Computed values

## α-cristobalite SiO2(101) with 2.4 OSiMe3 and 2.4 OH per nm², C atom (in a molecule with no bond to the surface; bonded to 2 H, N and C) of intact adsorbed BuNH2, coverage 0.61 per nm²
HSE06 ΔSCF on r2SCAN+rVV10 geometries results
remark: its lab check passed, but had no case like this; one of several forms of this termination
core-level C 1s binding energy (from the vacuum level of the adsorbate-free surface, calibrated to one measured line): 290.55 eV

## (0001) face of beta-Si3N4 bearing 6.0 NH2 and 6.0 NH species per square nanometre, C atom (in a molecule with no bond to the surface; bonded to 3 H and C; one of 3 alike) of intact adsorbed tBuCOOH, adsorbed at a surface density of 0.67 × 10¹⁴ per cm²
r2SCAN ΔSCF on r2SCAN+rVV10 geometries results
remark: its lab check passed, but had no case like this
core-level C 1s binding energy (from the vacuum level of the adsorbate-free surface, calibrated to one measured line): 288.85 eV

## OH-terminated amorphous Al2O3 (7.2 OH nm⁻²), C atom (in a molecule with no bond to the surface; bonded to H, 2 C and Ru; one of 5 alike) of intact adsorbed (2,4-dimethylpentadienyl)(ethylcyclopentadienyl)ruthenium, adsorbed at a surface density of 0.90 × 10¹⁴ per cm²
r2SCAN ΔSCF on r2SCAN+rVV10 geometries results
remark: its lab check passed, but had no case like this; one small patch, and a learned potential made the glass; the surface is metastable, as it has a lower form
core-level C 1s binding energy (from the vacuum level of the adsorbate-free surface, calibrated to one measured line): 289.65 eV